First-principles data

| Formula | Symmetry | Theory | Volume [Å³ per atom] |
|---|---|---|---|
| titanium monosilicide (TiSi) | Cmmm | r2SCAN | 14.4 |